Calculated properties

formula & case & functional & remark & ground-state intrinsic atomic orbital (IAO) charge on the oxygen atom [e] \\
\hline
a-HfO$_{2}$-coated a-SiO$_{2}$ (model structure 2) & O atom (bonded to 2 Si at 1.59 to 1.65 Å with an angle of 161°; 0.8 Å into the amorphous SiO2 from the interface) in a stack & HSE06 & one small model of the interface & -0.92 \\